Q: What does HSE give for PdZn3 (space group I4/mmm)?
A: The average DOS within approximately ±0.2 eV of the Fermi level is 0.260 states/eV per atom.

Task: estimate the r²SCAN result for a neutral missing C atom (V_C) (site 1 of 3) in hafnium zirconium carbide HfZr4C5 (space group C2/m, no. 12) (30-atom supercell).
Answer: mean radial shift ⟨Δr⟩ of the defect's first neighbours (negative if inward) 0.111 Å and displacement d_max of the most displaced host atom 0.112 Å

Task: estimate the r²SCAN+SOC result for Ta substituting for Sc in Sc2Pd8Te (space group P4/mmm) (1 in 6) (remark: doubtful: it includes the strain energy of another functional's geometry).
Answer: substitutional energy 1.59 eV

Q: What does r²SCAN+D3(BJ)-ATM+SOC give for neutral H at an interstitial site (H_i) in In2NP (space group P3m1, no. 156) (32-atom host supercell, chemical potentials taken from the elemental phases) (remark: doubtful: it includes the strain energy of another functional's geometry)?
A: The E_f is -0.10 eV.

Q: What does SCAN give for P substituting for C in Ta3Al2C (space group P4132) (1 in 4)?
A: The theoretical E_gap (HOMO-LUMO) is 0.000 eV.

Q: What does r²SCAN give for Pd2AsSe (space group P21/c, no. 14)?
A: The ΔE_f is -0.34 eV per atom.

Task: estimate the HSE result for a neutral missing Y atom (V_Y) in Ca-Y-Pt compound Ca3YPt4 (space group I4/mmm, no. 139) (32-atom supercell).
Answer: average DOS within approximately ±0.4 eV of the Fermi level 0.208 states/eV per atom

Q: What does HSE12 give for Hf2Fe2IrRhAl2 (space group P-4m2, no. 115)?
A: The theoretical E_g is 1.51 eV.